DFT results

PBEsol predicts that CdMg$_2$TeO$_6$ [R3] (remark: without LO-TO splitting) has a highest zone-center phonon frequency of 676 cm⁻¹.